With r²SCAN, we obtain for amorphous W₅₀Si₂₀N₃₀ with one added Pd atom (starting positions at the largest voids, after relaxation, mean over sites) (remark: this method missed its lab check; a learned potential made the glass; other atoms move most in some hops; single hops understate the barrier to diffusion) a minimum migration energy for one hop of 1.46 eV and an E_sol at the saddle point of the easiest hop, referenced to bulk Pd of 1.58 eV.
Calculations on amorphous Ta₄N with one added Ga atom (starting positions at the largest voids, after relaxation, mean over sites) with r²SCAN (remark: this method missed its lab check; a learned potential made the glass; single hops understate the barrier to diffusion) yield a minimum migration energy for one hop of 2.16 eV and an E_sol at the saddle point of the easiest hop, referenced to bulk Ga of 1.45 eV.
Calculations on amorphous Ta₄₀W₃₅Si₂₅ with one added Mg atom (starting positions at the largest voids, after relaxation, mean over sites) with PBEsol on r2SCAN geometries (remark: the same calculation in r2SCAN missed its lab check; a learned potential made the glass; other atoms move most in some hops; the glass settled further at some sites; single hops understate the barrier to diffusion) yield a minimum migration energy for one hop of 1.01 eV and an E_sol at the saddle point of the easiest hop, referenced to bulk Mg of 3.01 eV.
Calculations on amorphous W₂C with one added Pt atom (starting positions at the largest voids, after relaxation, mean over sites) with RPBE on r2SCAN geometries (remark: the same calculation in r2SCAN missed its lab check; a learned potential made the glass; single hops understate the barrier to diffusion) yield a minimum migration energy for one hop of 2.36 eV.
With RPBE on r2SCAN geometries, we obtain for an extra Sb atom in amorphous W36Si14N50 (relaxed from the largest voids, mean over sites) (remark: the same calculation in r2SCAN missed its lab check; a learned potential made the glass; some hops end in hardly any well; other atoms move most in some hops; the glass settled further at some sites; single hops understate the barrier to diffusion) a minimum migration energy for one hop of 1.92 eV and an E_sol at the saddle point of the easiest hop, referenced to bulk Sb of 3.44 eV.
Calculations on amorphous Ta₇₅Si₂₅ with one added Li atom (starting positions at the largest voids, after relaxation, mean over sites) with r²SCAN (remark: this method missed its lab check; a learned potential made the glass; single hops understate the barrier to diffusion) yield a minimum migration energy for one hop of 0.85 eV and an E_sol at the saddle point of the easiest hop, referenced to bulk Li of 2.27 eV.